First-principles data

- alpha-V₂O₅ (Pmmn), temp. 300 K: r2SCAN+rVV10 size of cubic forces relative to harmonic forces in per cent for classical thermal motion 15, 4ph percentage of the scattering rate of heat-carrying modes 13, wave-like tunneling share of κ_L in percent 6
- orthorhombic InTiF₅ (Immm): r2SCAN+U + spin-orbit coupling S (undoped, τ ∝ 1/DOS, 900 K) 880 uV/K